First-principles data

r2SCAN meta-GGA run on amorphous Ga-Zn oxide (Ga:Zn = 5:1), Ga atom (bonded to 5 O at 1.83 to 2.25 Å), defect-free, quenched sample 4 (remark: such values missed their lab check; a learned potential made the glass) finished: NQCC C_Q for Ga-71 = 24.4 MHz, electric field gradient asymmetry parameter = 0.79